Computed values

DD-RSH-CAM gives P on Ge's site in alpha-GeSe in Pnma a distance from the P atom to its nearest neighbour, Se (charge +1) of 2.28 Å, a displacement of the P atom from the lattice site (charge +1) of 0.41 Å, a distance from the P atom to its nearest neighbour, Se (charge -1) of 2.28 Å and a displacement of the P atom from the lattice site (charge -1) of 0.77 Å.
DD-RSH-CAM predicts that substitutional P on the Ge site in cristobalite-like GeSe₂ in No. 122 has a distance from the P atom to its nearest neighbour, Se (charge +1) of 2.22 Å, a displacement of the P atom from the lattice site (charge +1) of 0.01 Å, a distance from the P atom to its nearest neighbour, Se (charge -1) of 2.30 Å and a displacement of the P atom from the lattice site (charge -1) of 0.47 Å.
DD-RSH-CAM predicts that a P interstitial in γ-InSe in No. 160 has a distance from the P atom to its nearest neighbour, Se (charge +1) of 2.32 Å, a distance from the P atom to its nearest neighbour, In (charge 0) of 2.47 Å and a distance from the P atom to its nearest neighbour, In (charge -1) of 2.44 Å.